Computed values

crystal; symmetry; case; theory; surface formation energy [J/m2]
Zr₄TaAl₃; I4/mcm; (1 1 2) surface plane; r²SCAN; 2.06